[HSE06 (partly with r2SCAN force constants) + T-matrix and Boltzmann transport] zinc-blende GaP [F-43m], B on P's site, charge -2, no free-carrier scattering, 1e20 defects/cm³ (remark: the same calculation in r2SCAN missed its lab check on dopants that give free carriers; the defect's scattering is probably a little low): κ_L (300 K, boundary MFP 20 nm) = 7.36 W/m·K, κ_L (300 K, boundary MFP 100 nm) = 18.8 W/m·K, κ_L (300 K, boundary MFP 1000 nm) = 48.0 W/m·K